Within GAM, a substitutional In impurity at the Ga site (In_Ga) in ScCu9Ga2 (R-3m, No. 166) (1 in 8) (remark: doubtful: it includes the strain energy of another functional's geometry) is found to have a substitution energy of 0.16 eV.
A (11-20) film of SrAl (about 9 Å thick, with Sn for the outermost Al) was studied in DFT-PBEsol, where its calculated band gap equals 0.00 eV.
SrCa3Au2P2 (Cm, No. 8) was studied in DFT (r2SCAN) (remark: doubtful), where its hole mass (harmonic mean over directions) equals 1.408 m_e.
Within DFT-PBEsol, a CsPbCl2Br(101) slab (P4/mbm, No. 127) (9.4 Å film) is found to have an ionization potential of 5.84 eV.
Within DFT (r2SCAN), a (100) film of LaAu3Al3 (about 9 Å thick (on the ordered crystal's own axes), with Ga for the outermost Al) is found to have a density of states within about 0.2 eV of the Fermi level of 0.438 states/eV per atom.
a PbFCl-type NdSF(100) slab (3.9 Å film) was studied in DFT (r2SCAN), where its magnetic moment equals 1.00 μB/atom.
Within DFT (LDA), the (001) face of CoSe2 (cobalt diselenide) (Fd-3m, No. 227) (7.2 Å film) is found to have a density of states within about 0.2 eV of the Fermi level of 0.924 states/eV per atom.
Sr2Ni2Sn2N (C2/m) was studied in r²SCAN+rVV10, where its formation energy equals -0.60 eV/atom.
Within DFT-PBEsol, the (001) surface of Pu2Pt (Pnma) (4.6 Å film) is found to have a mean distance to the nearest neighbour of 2.796 Å, a distance between the film's outermost nuclei of 2.874 Å and a shortest distance between two atoms of 2.796 Å.
a Na2CdSTe(11-20) slab (P3m1, No. 156) (4.6 Å film) was studied in DFT (r2SCAN), where its calculated band gap equals 2.48 eV.
Within AM05, a neutral Li interstitial in LaOH (F-43m) (24-atom cell) is found to have a calculated widest gap near the Fermi level of 2.679 eV and a calculated gap between filled and empty levels of 0.000 eV.
Ag2HgSnS3Te (Cm, No. 8) was studied in DFT-PBEsol, where its bulk modulus equals 51 GPa.